First-principles data

## ordered Al$_{0.75}$In$_{0.25}$Sb (#215)
r2SCAN meta-GGA results
energy of mixing from InSb and AlSb in the F-43m structure: 6.984 meV/atom